| Formula | Space group | Case | Functional | Result |
|---|---|---|---|---|
| TaMn | Pm-3m | - | DFT-r2SCAN | mass density 13.87 g/cc; ΔE vs. competing phases -50 meV atom⁻¹; crystal binding energy relative to isolated atoms 5.72 eV per atom; D(E_F) 0.22 per eV per atom |
| Y4O5 | Iba2, no. 45 | no spin | DFT-r2SCAN | volume 17 Å^3/atom |
| Sr2NiIrO6 | Fm-3m, no. 225 | - | r²SCAN+U | net magnetization 0.0 μB/atom |
| SnGe5Si | Cc, no. 9 | - | DFT-r2SCAN | computed minimum vertical gap between the valence and conduction bands 0.56 eV |
| Na4MgWO6(001) surface | P-1, no. 2 | - | r²SCAN+rVV10 | specific surface energy 0.9 J/m^2 |
| W4Sb2Se11 | P3, no. 143 | - | optB86b-vdW | net magnetization 0.0 μB/atom |
| Cs4OI2 | I4/mmm, no. 139 | - | DFT-HSE06 | computed minimum vertical gap between the valence and conduction bands 2.02 eV |
| CoPdP | Pnma | - | DFT-r2SCAN | volume 12 Å^3/atom |
| Ba3CdZnSc2As2O5 | I-4m2, no. 119 | - | DFT-HSE06 | computed electronic band gap 1.6 eV |
| Mn4Ni(310) surface | I4/m, no. 87 | - | DFT-r2SCAN | vacuum work function 4.2 eV |
| Ga2HfTaN5 | Pm | - | DFT-r2SCAN | volume 12 Å^3/atom |
| AlV8N9 | R-3m, no. 166 | - | DFT-r2SCAN | G-modulus 274.2 GPa; modulus of elasticity in tension 651 GPa |
| Cr3NiGe4 | R3, no. 146 | - | DFT-r2SCAN | net magnetization 0.0 μB/atom |
| BaCo2RuO5 | R-3m, no. 166 | - | r²SCAN+U | net magnetization 0.0 μB/atom |
| Cs3AgI2 | P-3m1, no. 164 | - | DFT-r2SCAN | computed electronic band gap 0.0 eV |
| FeGeVO5 | C2/c | - | r²SCAN+U | mass density 4.51 g/cc; ΔE vs. competing phases 48 meV atom⁻¹ |